Computed values

Crystal  Symmetry  Theory  4d orbital population per Y atom (occupied states)  Band center ε_4d − E_F of occupied Y states [eV]  3p orbital population per Si atom (occupied states)  Band center ε_3p − E_F of occupied Si states [eV]  4p orbital population per Se atom (occupied states)  Band center ε_4p − E_F of occupied Se states [eV]
Y2SiSe  C2/c, No. 15  DFT (r2SCAN)  2.0  -2.55  3.3  -1.31  4.7  -3.96